Simulation summary

Q: What does r2SCAN give for P at the C position adjacent to O at the C position in 4H-CSi (4H structure, charge state +1, at the carbon site coordinated by 4 silicon atoms at 1.89 Å)?
A: The Q_Si (Bader, single atom at r = 1.8 Å from the defect centre) is 1.87 e, the q_Bader(Si) averaged over 2 atoms 2.3 Å from the defect center is 2.85 e, the q_Bader(C) averaged over 2 atoms 2.5 Å from the defect center is -2.75 e, the q_Bader(Si) averaged over 2 atoms 2.5 Å from the defect center is 2.67 e, the Q_Si (Bader, single atom at r = 3.0 Å from the defect centre) is 2.75 e and the Q_C (Bader, single atom at r = 3.0 Å from the defect centre) is -2.73 e.

Q: What does r2SCAN on r2SCAN+rVV10 geometries give for a surface Si atom (bonded to 3 Si, and to C of the adsorbate; 0.4 Å below the adsorbate-free surface's top heavy atom; one of 4 alike) beside intact adsorbed hexafluorobutadiene on clean (100) surface of silicon with p(2×2) ordering of buckled dimers (at a coverage of 0.85/nm²)?
A: The Bader atomic charge q(Si) in the electronic ground state is 0.51 e, the QTAIM charge of Si in the presence of the core hole, including the hole's charge is -0.82 e and the CLS_max − CLS_min for Si 2p3/2 over like atoms (initial state) is 0.24 eV.

Q: What does r2SCAN give for Ga at the Si position in β-N4Si3 (charge -1, atom: Si with 4 N at 1.68 to 1.75 Å, 2.9 Å from the defect)?
A: The ground-state q_Bader(Si) is 3.11 e and the defect-induced change in the Bader charge on silicon is 0.00 e.

Task: estimate the r2SCAN on r2SCAN+rVV10 geometries result for a surface Si atom (bonded to 4 Ni and Si, and to Cl of the adsorbate; level with the adsorbate-free surface's top heavy atom) beside intact adsorbed AlMe2Cl on bare NiSi(010), in the setting Pnma, whose b is the shortest axis (coverage 0.89 per nm²) (remark: the thin slab distorts; the surface is metastable, as it has a lower form; at best metastable, as a reacted form is lower).
Answer: Bader atomic charge q(Si) in the electronic ground state 0.66 e and QTAIM charge of Si in the presence of the core hole, including the hole's charge -0.10 e

Q: What does r2SCAN give for H at an interstitial site adjacent to an O-site vacancy in α-quartz O2Si (charge state +1)?
A: The Q_Si (Bader, single atom at r = 1.9 Å from the defect centre) is 3.21 e, the q_Bader(O) averaged over 2 atoms 2.1 Å from the defect center is -1.60 e, the Q_O (Bader, single atom at r = 2.2 Å from the defect centre) is -1.60 e, the Q_Si (Bader, single atom at r = 2.6 Å from the defect centre) is 3.09 e, the Q_O (Bader, single atom at r = 3.1 Å from the defect centre) is -1.61 e and the Q_Si (Bader, single atom at r = 3.1 Å from the defect centre) is 3.24 e.

Q: What does r2SCAN on r2SCAN+rVV10 geometries give for a Si atom (in C3H9Si; bonded to 3 C, and to Co of the surface) of reacted SiHMe3 (split into C3H9Si (on Co) and H (on Co and Si)) on pristine CoSi2(111) terminated by a complete Si–Co–Si triple layer (at a coverage of 0.91/nm²) (remark: other products may be lower)?
A: The Bader atomic charge q(Si) in the electronic ground state is 2.16 e, the QTAIM charge of Si in the presence of the core hole, including the hole's charge is 1.20 e and the screening electrons gained by the adsorbate with the core hole (Bader count, which overstates charge transfer) is 0.84.

Q: What does r2SCAN on r2SCAN+rVV10 geometries give for a surface Si atom (bonded to 3 Si and 4 Ti, and to O of the adsorbate; level with the adsorbate-free surface's top heavy atom) beside intact adsorbed CF3COOH on bare C54-phase TiSi2(001) (at a coverage of 0.64/nm²) (remark: the thin slab distorts; the surface is metastable, as it has a lower form)?
A: The Bader atomic charge q(Si) in the electronic ground state is 0.11 e and the QTAIM charge of Si in the presence of the core hole, including the hole's charge is -0.44 e.